Calculated properties

orthorhombic Al$_4$As$_2$O$_9$ (space group Pbam, no. 55); r2SCAN meta-GGA; one-dimensional rms displacement of Al atoms at 298 K: 0.062 Å; one-dimensional rms displacement of As atoms at 298 K: 0.063 Å; one-dimensional rms displacement of O atoms at 298 K: 0.075 Å
monoclinic Y$_2$NiB$_4$O$_{10}$ (space group P2$_1$/c, no. 14); r2SCAN+U; one-dimensional rms displacement of Y atoms at 298 K: 0.056 Å; one-dimensional rms displacement of Ni atoms at 298 K: 0.059 Å; one-dimensional rms displacement of B atoms at 298 K: 0.059 Å; one-dimensional rms displacement of O atoms at 298 K: 0.062 Å
monoclinic MnCr$_2$Se$_4$ (space group C2/m, no. 12); r2SCAN meta-GGA; one-dimensional rms displacement of Mn atoms at 298 K: 0.105 Å; one-dimensional rms displacement of Cr atoms at 298 K: 0.081 Å; one-dimensional rms displacement of Se atoms at 298 K: 0.085 Å
orthorhombic Zn$_2$TaN$_3$ (space group Cmc2$_1$, no. 36); r2SCAN meta-GGA; one-dimensional rms displacement of Zn atoms at 298 K: 0.082 Å; one-dimensional rms displacement of Ta atoms at 298 K: 0.062 Å; one-dimensional rms displacement of N atoms at 298 K: 0.076 Å
orthorhombic SrFe$_2$OS$_2$ (space group Pmmn, no. 59); r2SCAN meta-GGA; one-dimensional rms displacement of Sr atoms at 298 K: 0.100 Å; one-dimensional rms displacement of Fe atoms at 298 K: 0.098 Å; one-dimensional rms displacement of O atoms at 298 K: 0.100 Å; one-dimensional rms displacement of S atoms at 298 K: 0.095 Å
monoclinic Y$_5$Si$_4$ (space group P2$_1$/c, no. 14); r2SCAN meta-GGA; one-dimensional rms displacement of Y atoms at 298 K: 0.083 Å; one-dimensional rms displacement of Si atoms at 298 K: 0.087 Å
rhombohedral SrLa$_2$SnO$_6$ (space group R$\bar{3}$, no. 148); r2SCAN meta-GGA; one-dimensional rms displacement of Sr atoms at 298 K: 0.080 Å; one-dimensional rms displacement of La atoms at 298 K: 0.084 Å; one-dimensional rms displacement of Sn atoms at 298 K: 0.065 Å; one-dimensional rms displacement of O atoms at 298 K: 0.101 Å
tetragonal Rb$_2$KNi$_2$F$_7$ (space group I4/mmm, no. 139); r2SCAN+U; one-dimensional rms displacement of Rb atoms at 298 K: 0.109 Å; one-dimensional rms displacement of K atoms at 298 K: 0.116 Å; one-dimensional rms displacement of Ni atoms at 298 K: 0.076 Å; one-dimensional rms displacement of F atoms at 298 K: 0.110 Å
triclinic K$_2$Co(H$_2$P$_2$O$_7$)$_2$·2H$_2$O (space group P$\bar{1}$, no. 2); r2SCAN+U; one-dimensional rms displacement of K atoms at 298 K: 0.165 Å; one-dimensional rms displacement of Co atoms at 298 K: 0.109 Å; one-dimensional rms displacement of H atoms at 298 K: 0.172 Å; one-dimensional rms displacement of P atoms at 298 K: 0.109 Å; one-dimensional rms displacement of O atoms at 298 K: 0.138 Å
Cu3SbSe4 (space group P-43m); r2SCAN meta-GGA; one-dimensional rms displacement of Cu atoms at 298 K: 0.131 Å; one-dimensional rms displacement of Sb atoms at 298 K: 0.103 Å; one-dimensional rms displacement of Se atoms at 298 K: 0.109 Å
monoclinic YSbSe$_3$ (space group P2$_1$/m, no. 11); r2SCAN+rVV10; one-dimensional rms displacement of Y atoms at 298 K: 0.104 Å; one-dimensional rms displacement of Sb atoms at 298 K: 0.113 Å; one-dimensional rms displacement of Se atoms at 298 K: 0.108 Å
chalcopyrite CuBS$_2$; r2SCAN meta-GGA; one-dimensional rms displacement of Cu atoms at 298 K: 0.093 Å; one-dimensional rms displacement of B atoms at 298 K: 0.075 Å; one-dimensional rms displacement of S atoms at 298 K: 0.069 Å
rhombohedral CaZn$_2$TeO$_6$ (space group R3, no. 146); r2SCAN meta-GGA; one-dimensional rms displacement of Ca atoms at 298 K: 0.082 Å; one-dimensional rms displacement of Zn atoms at 298 K: 0.098 Å; one-dimensional rms displacement of Te atoms at 298 K: 0.062 Å; one-dimensional rms displacement of O atoms at 298 K: 0.093 Å
2H-molybdenum(IV) selenide; r2SCAN+rVV10; one-dimensional rms displacement of Mo atoms at 298 K: 0.072 Å; one-dimensional rms displacement of Se atoms at 298 K: 0.080 Å
monoclinic C$_9$H$_7$NO$_4$Zn (space group C2/c, no. 15); r2SCAN+rVV10; one-dimensional rms displacement of N atoms at 298 K: 0.099 Å; one-dimensional rms displacement of H atoms at 298 K: 0.201 Å; one-dimensional rms displacement of Zn atoms at 298 K: 0.107 Å; one-dimensional rms displacement of C atoms at 298 K: 0.108 Å; one-dimensional rms displacement of O atoms at 298 K: 0.120 Å
tetragonal ZrTaVO$_6$ (space group P4$_2$nm, no. 102); r2SCAN+U; one-dimensional rms displacement of Zr atoms at 298 K: 0.069 Å; one-dimensional rms displacement of Ta atoms at 298 K: 0.062 Å; one-dimensional rms displacement of V atoms at 298 K: 0.061 Å; one-dimensional rms displacement of O atoms at 298 K: 0.078 Å